- Ti6Ga2C (P4/mmm): PET-MAD-S 1.6 (machine-learned potential) lowest zone-center optical phonon frequency (negative if imaginary) 125.2 cm⁻¹
- VSeTe (C2/m): PBEsol+SOC density of states within about 0.2 eV of the Fermi energy 0.681 states/eV per atom, highest spin magnetic moment among all atomic sites 0.789 Bohr magnetons, maximum absolute local orbital moment 0.003 Bohr magnetons
- PbFe2S4 (I4/m): evGW0@r²SCAN calculated bandgap energy 1.38 eV
- CsCdTlCl6 (P312), +1.5% (0001) biaxial strain: DFT (PBEsol) lowest zone-center optical phonon frequency (negative if imaginary) 39.49 cm⁻¹, average electronic part of the relative permittivity 2.991, zero-frequency electronic refractive index (directional average) 1.729
- Sc2CoIn (P4/mmm): DFT (PBEsol) (remark: without LO-TO splitting) highest optical phonon frequency at Γ 260 cm⁻¹
- Cs2CdS2 (Ibam), -1.6% biaxial strain in the (010) plane: DFT-LDA strain energy E_s 2.631 meV/atom, mean in-plane stress (negative in compression) -0.819 GPa
- TiAu3 (Pm-3m): DFT-LDA density of states within about 0.2 eV of the Fermi energy 1.567 states/eV per atom, mean Fermi velocity ⟨v_F⟩ 2.079 10⁵ m/s, near-E_F spin polarization 46.82 %, highest spin magnetic moment among all atomic sites 1.027 Bohr magnetons
- ordered Ba3Si0.5Ge0.5O (Imm2), under 2 GPa pressure: vdW-DF3-opt1 calculated bandgap energy 0.00 eV
- Sc6Sn2O (Fm-3m): MGGAC density of states within about 0.2 eV of the Fermi energy 1.267 states/eV per atom
- HfAl7 (Fm-3m): OFR2 mean atomic volume 16.5 Å³/atom
- Sc3MnIn2 (P4/mmm): MACE-MPA-0 (machine-learned potential) stiffness matrix element C44 51.17 GPa, Poisson's ratio (Hill) 0.216, longitudinal wave speed c_L in a polycrystal 4.245 km s⁻¹, polycrystalline transverse sound velocity 2.556 km s⁻¹, Debye temperature from elastic constants 305.1 K
- Rh2ZnGe (P4/mmm): WC density of states within about 0.2 eV of the Fermi energy 0.380 states/eV per atom, mean Fermi velocity ⟨v_F⟩ 4.458 10⁵ m/s
- Ba4MgSe5 (R-3m): DSH calculated bandgap energy 3.22 eV
- PdAg (P-6m2): EAM (force field) mean atomic volume 15.8 Å³/atom
- Be2GeTiP4 (I-4): r2SCAN meta-GGA electron effective mass m* 0.46 m_0
- NaLaTe2 (R-3m): r2SCAN meta-GGA mass per unit volume 4.959 g cm⁻³, mean nearest-neighbor separation 3.254 Å, unit cell dimension a 4.644 Å, length of lattice vector c 22.43 Å, avg. NN distance at the Na site (6 neighbors) 3.299 Å
- CoAs2O6 (P-31m): r2SCAN meta-GGA (remark: not the ground state) formation energy per atom -1.32 eV atom⁻¹
- V3S5Se (P3m1): DFT-LDA calculated bandgap energy 0.00 eV
- In5AlSb6 (P-4m2): TPSSh calculated min. direct gap 0.543 eV
- Na2HgSiS4 (I-42m), -4.5% [110] uniaxial strain: r2SCAN meta-GGA lowest zone-center optical phonon frequency (negative if imaginary) 36.76 cm⁻¹
- ordered GaP0.5Sb0.5 (Pmc2_1): HSE06 hybrid DFT mass per unit volume 4.984 g cm⁻³, mean nearest-neighbor separation 2.444 Å, unit cell dimension a 4.085 Å, b-axis lattice constant 7.082 Å, length of lattice vector c 6.730 Å, avg. NN distance at the Ga site (4 neighbors) 2.514 Å
- CBrN (Pmmn), under 2 GPa pressure: DFT-LDA lowest zone-center optical phonon frequency (negative if imaginary) 88.63 cm⁻¹
- BeZn4Se2Te3 (Cm): DFT (PBEsol) reciprocal of the direction-averaged inverse hole effective mass 0.370 m_0
- rutile NbO2 (P42/mnm), on the lattice of MoO2: HSE06 hybrid DFT lowest zone-center optical phonon frequency (negative if imaginary) 124.1 cm⁻¹